Computed values

| formula | space group | theory | remark | result |
|---|---|---|---|---|
| cubic niobium(111) grown on cubic sodium sulfide (111) | - | r2SCAN+rVV10 | this method failed a lab check: work of separation | work of interfacial separation 1.49 J m⁻² |
| cubic silicon(111) grown on tetragonal calcium molybdate (101), fit 4 | - | r2SCAN+rVV10 | - | shortest nearest-neighbour distance across the interface 1.73 Å |
| cubic cesium lead fluoride (110) grown on trigonal silica(10-11), fit 2 | - | r2SCAN+rVV10 | - | shortest nearest-neighbour distance across the interface 1.60 Å |
| As2Ga2O7Sr | R32 | an estimate of the branch point (r2SCAN) | - | branch-point energy relative to the valence band maximum 2.17 eV |
| hexagonal indium nitride (11-20) grown on cubic strontium titanate (110), fit 2 | - | r2SCAN+rVV10 | - | work of interfacial separation 1.43 J m⁻²; shortest nearest-neighbour distance across the interface 2.10 Å; interface dipole 0.172 eV |
| cubic NdZn(110) grown on cubic copper(110), fit 2 | - | r2SCAN+rVV10 | - | work of interfacial separation 2.96 J m⁻²; shortest nearest-neighbour distance across the interface 2.50 Å; work function difference (NdZn minus Cu) -1.06 eV |
| P42/mmc PtS(100) on P63/mmc MoTe2(0001) | - | r2SCAN+rVV10 with HSE06 band edges | - | VBM of PtS relative to MoTe2 0.516 eV; CBM of PtS relative to MoTe2 0.874 eV |
| orthorhombic niobium monoboride (010) grown on hexagonal titanium(10-10) | - | r2SCAN+rVV10 | - | work of interfacial separation 4.67 J m⁻²; shortest nearest-neighbour distance across the interface 2.47 Å; work function difference (NbB minus Ti) 0.253 eV |
| tetragonal manganese dioxide (110) grown on tetragonal zinc cyanamide (110) | - | r2SCAN+rVV10 with HSE06 band edges | - | VBM of MnO2 relative to ZnCN2 -0.533 eV; CBM of MnO2 relative to ZnCN2 -3.68 eV |
| bilayer with W0.5Mo0.5Te2 on top of hafnium diselenide | - | r2SCAN+rVV10 with HSE06 band edges | this method failed a lab check: barrier for holes | VBM of HfSe2 relative to W0.5Mo0.5Te2 -0.876 eV |
| HfNb deposited on a-ZrO2 | - | r²SCAN | a learned potential made the glass; this method failed a lab check: effective work function on HfO₂ | effective work function 3.79 eV |
| P4/mmm TaRu(101) on C2/m Hf2Te(001) | - | r2SCAN+rVV10 | - | work of interfacial separation 2.39 J m⁻²; shortest nearest-neighbour distance across the interface 2.53 Å; work function difference (TaRu minus Hf2Te) 1.17 eV |
| orthorhombic scandium aluminate (001) grown on cubic cesium tellurium chloride (110) | - | r2SCAN+rVV10 with HSE06 band edges | - | VBM of ScAlO3 relative to Cs2TeCl6 0.102 eV; CBM of ScAlO3 relative to Cs2TeCl6 3.45 eV |
| rhombohedral bismuth(01-15) grown on orthorhombic LaAsTe(101) | - | r2SCAN+rVV10 | - | shortest nearest-neighbour distance across the interface 3.20 Å; interface dipole 0.0182 eV |
| hexagonal magnesium(10-11) grown on cubic calcium oxide (100) | - | r2SCAN+rVV10 | - | shortest nearest-neighbour distance across the interface 2.12 Å; interface dipole 2.81 eV |
| Fd-3m LaRu2(100) on P4/mmm MnGa(001) | - | r2SCAN+rVV10 | - | work of interfacial separation 3.87 J m⁻²; shortest nearest-neighbour distance across the interface 2.53 Å; work function difference (LaRu2 minus MnGa) -0.993 eV |